Computed values

formula  space group  case  functional  E$_f$ [eV]
Cd$_2$HgS$_2$Se  P3m1, trigonal  neutral Se-site vacancy, biaxially strained by +1.6% in the (0001) plane (ordered-cell indices), supercell of 24 atoms, chemical potentials of the pure elements  vdW-DF-cx  2.0